Computed values

- reduced-density amorphous InGaZnO4 (ρ = 4.75 g cm⁻³), O atom (neighbours Ga at 1.84 Å (which has 4 O), Zn at 1.89 Å (3 O), In at 2.09 Å (4 O); 2.82 Å from the defect) at an O vacancy (charge +2; the missing O was bonded to 1 In, 1 Ga and 1 Zn; nearest metals In at 2.3 Å, Zn at 2.4 Å, Ga at 2.7 Å, Zn at 2.9 Å and Zn at 3.5 Å), smeared by 1 eV, energy axis anchored to the peak position measured for ZnO: r²SCAN with a full core hole (remark: such values missed their lab check; a learned potential made the glass; includes a lasting rearrangement of the glass) O K-edge absorption onset at a cross section of 0.25 Mb 532.13 eV, centroid energy of the O K-edge absorption spectrum between 528 and 548 eV 538.61 eV, energy position of peak 1 of 3 in the O K-edge X-ray absorption near-edge structure 533.4 eV, energy of the 2nd of 3 peaks in the O K-edge XANES 535.7 eV, position of the 3rd of 3 oxygen K-edge X-ray absorption peaks 537.6 eV
- a-InGaZnO (In:Ga:Zn = 3:1:1), O atom (neighbours Ga at 1.95 Å (which has 5 O), Zn at 2.00 Å (4 O), In at 2.10 Å (5 O), In at 2.35 Å (6 O)), defect-free, melt-quenched sample 2, broadened by 1 eV, energy scale aligned to the experimental peak of ZnO: r²SCAN with a full core hole (remark: such values missed their lab check; a learned potential made the glass) O K-edge absorption onset at a cross section of 0.25 Mb 532.15 eV, centroid energy of the O K-edge absorption spectrum between 528 and 548 eV 538.47 eV, energy position of peak 1 of 2 in the O K-edge X-ray absorption near-edge structure 534.6 eV, energy of the 2nd of 2 peaks in the O K-edge XANES 539.2 eV
- In2O3 (amorphous), O atom (of those within 4 Å) whose 1s level changes most at an O vacancy (charge 0): r²SCAN with a full core hole (remark: such values missed their lab check; a learned potential made the glass; most sites may ionize in a larger cell; some sites aren't minima in HSE06; some sites include a lasting rearrangement of the glass) ⟨E_onset⟩ of the O K edge (mean of 12 sites, σ_abs = 0.25 Mb, broadening 1 eV, aligned to exp. ZnO peak) 531.03 eV, minimum O K-edge absorption onset over 12 sites (cross-section threshold 0.25 Mb, 1 eV broadening, calibrated to the measured ZnO peak) 530.33 eV, maximum O K-edge absorption onset over 12 sites (cross-section threshold 0.25 Mb, 1 eV broadening, calibrated to the measured ZnO peak) 531.53 eV, 1σ(E_onset) for O K-edge absorption over 12 sites 0.34 eV, ⟨E_onset⟩ of the O K edge (mean of 5 sites coordinated to 3 In, σ_abs = 0.25 Mb, broadening 1 eV, aligned to exp. ZnO peak) 530.89 eV, ⟨E_onset⟩ of the O K edge (mean of 7 sites coordinated to 4 In, σ_abs = 0.25 Mb, broadening 1 eV, aligned to exp. ZnO peak) 531.13 eV
- a-InGaZnO (In:Ga:Zn = 4:1:1), O atom (neighbours In at 2.06 Å (which has 6 O), In at 2.08 Å (6 O), In at 2.11 Å (6 O)), defect-free, melt-quenched sample 3, broadened by 1 eV, energy scale aligned to the experimental peak of ZnO: r²SCAN with half a core hole (remark: such values missed their lab check; a learned potential made the glass) O K-edge absorption onset at a cross section of 0.25 Mb 531.14 eV, centroid energy of the O K-edge absorption spectrum between 528 and 548 eV 538.47 eV, energy position of peak 1 of 2 in the O K-edge X-ray absorption near-edge structure 533.3 eV, energy of the 2nd of 2 peaks in the O K-edge XANES 539.5 eV
- amorphous In-Zn oxide (In:Zn = 1:3), O atom (of a hydroxyl; neighbours Zn at 2.05 Å (which has 4 O), Zn at 2.06 Å (4 O), Zn at 2.08 Å (5 O); H at 0.985 Å; 0.98 Å from the defect) at interstitial H (charge +1; as a hydroxyl; nearest metals Zn at 2.5 Å, Zn at 2.5 Å, Zn at 2.6 Å, Zn at 2.6 Å and Zn at 2.6 Å), 1 eV broadening, energy scale calibrated to ZnO's measured peak: LAK with a full core hole on r²SCAN geometries (remark: such values missed their lab check; a learned potential made the glass; includes a lasting rearrangement of the glass) O K-edge absorption onset at a cross section of 0.25 Mb 533.88 eV, centroid energy of the O K-edge absorption spectrum between 528 and 548 eV 539.55 eV, energy position of peak 1 of 2 in the O K-edge X-ray absorption near-edge structure 538.1 eV, energy of the 2nd of 2 peaks in the O K-edge XANES 544.3 eV
- a-InGaZnO (In:Ga:Zn = 4:2:3), O atom (neighbours Ga at 1.84 Å (which has 4 O), In at 2.10 Å (5 O), In at 2.13 Å (5 O)), defect-free, melt-quenched sample 2, broadened by 1 eV, energy scale aligned to the experimental peak of ZnO: LAK with a full core hole on r²SCAN geometries (remark: such values missed their lab check; a learned potential made the glass) O K-edge absorption onset at a cross section of 0.25 Mb 531.41 eV, centroid energy of the O K-edge absorption spectrum between 528 and 548 eV 538.65 eV, energy position of peak 1 of 3 in the O K-edge X-ray absorption near-edge structure 534.0 eV, energy of the 2nd of 3 peaks in the O K-edge XANES 536.4 eV, position of the 3rd of 3 oxygen K-edge X-ray absorption peaks 540.1 eV
- a-InGaZnO (In:Ga:Zn = 3:1:2), O atom (neighbours Ga at 1.84 Å (which has 4 O), Zn at 1.96 Å (4 O), In at 2.16 Å (6 O)), defect-free melt-quenched model 1, after rearrangement to a lower-energy configuration, 1 eV broadening, energies calibrated against the measured peak of ZnO: LAK with a full core hole on r²SCAN geometries (remark: such values missed their lab check; a learned potential made the glass) O K-edge absorption onset at a cross section of 0.25 Mb 531.74 eV, centroid energy of the O K-edge absorption spectrum between 528 and 548 eV 538.51 eV, energy position of peak 1 of 3 in the O K-edge X-ray absorption near-edge structure 533.1 eV, energy of the 2nd of 3 peaks in the O K-edge XANES 537.4 eV, position of the 3rd of 3 oxygen K-edge X-ray absorption peaks 546.3 eV
- a-InGaZnO (In:Ga:Zn = 1:1:4), O atom (neighbours Zn at 1.97 Å (which has 4 O), Ga at 1.98 Å (5 O), Zn at 2.01 Å (4 O), Zn at 2.05 Å (4 O)), defect-free, melt-quenched sample 2, broadened by 1 eV, energy scale aligned to the experimental peak of ZnO: r²SCAN with a full core hole (remark: such values missed their lab check; a learned potential made the glass) O K-edge absorption onset at a cross section of 0.25 Mb 532.16 eV, centroid energy of the O K-edge absorption spectrum between 528 and 548 eV 538.72 eV, energy position of peak 1 of 3 in the O K-edge X-ray absorption near-edge structure 534.5 eV, energy of the 2nd of 3 peaks in the O K-edge XANES 537.8 eV, position of the 3rd of 3 oxygen K-edge X-ray absorption peaks 540.2 eV
- a-InGaZnO (In:Ga:Zn = 1:3:6), O atom (neighbours Ga at 1.78 Å (which has 4 O), Zn at 1.91 Å (4 O), In at 2.08 Å (6 O)), defect-free, melt-quenched sample 2, broadened by 1 eV, energy scale aligned to the experimental peak of ZnO: r²SCAN with half a core hole (remark: such values missed their lab check; a learned potential made the glass) O K-edge absorption onset at a cross section of 0.25 Mb 531.97 eV, centroid energy of the O K-edge absorption spectrum between 528 and 548 eV 539.02 eV, energy position of peak 1 of 2 in the O K-edge X-ray absorption near-edge structure 537.0 eV, energy of the 2nd of 2 peaks in the O K-edge XANES 540.8 eV
- amorphous In-Ga-Zn oxide (In:Ga:Zn = 2:1:2), O atom (neighbours Ga at 1.87 Å (which has 4 O), Ga at 1.88 Å (4 O), Zn at 2.16 Å (5 O); 1.51 Å from the defect) at an O vacancy (charge +2; the missing O was bonded to 2 In, 1 Ga and 1 Zn; nearest metals Zn at 1.9 Å, Ga at 2.0 Å, In at 2.4 Å, In at 2.6 Å and Ga at 3.3 Å), 1 eV broadening, energy scale calibrated to ZnO's measured peak: r²SCAN with a full core hole (remark: such values missed their lab check; a learned potential made the glass) O K-edge absorption onset at a cross section of 0.25 Mb 532.03 eV, centroid energy of the O K-edge absorption spectrum between 528 and 548 eV 538.40 eV, energy position of peak 1 of 3 in the O K-edge X-ray absorption near-edge structure 534.6 eV, energy of the 2nd of 3 peaks in the O K-edge XANES 539.3 eV, position of the 3rd of 3 oxygen K-edge X-ray absorption peaks 541.0 eV